compound  symmetry  system  method  theoretical VBM–CBM gap [eV]  expt.
HfGeSi₂N₄O₂  P1  -  HSE06@PBE  5.11  -
aluminum phosphide  -  two-dimensional crystal  HSE06  3.20  -
HfTa4C5  C2/m  (100) surface, 9.1 Å film  r2SCAN  0.00  -
zinc-blende gallium arsenide(110) slab  -  d_slab = 4.0 Å  HSE06  2.26  bulk GaAs (F-43m): band gap = 1.35 eV (direct)